Computed values

diamond-cubic Ge (Fd-3m), Ca on Ge's site
functional: r²SCAN
distance from the Ca atom to its nearest neighbour, Ge (charge 0): 2.73 Å
displacement of the Ca atom from the lattice site (charge 0): 1.30 Å
distance from the Ca atom to its nearest neighbour, Ge (charge -2): 2.82 Å
displacement of the Ca atom from the lattice site (charge -2): 1.21 Å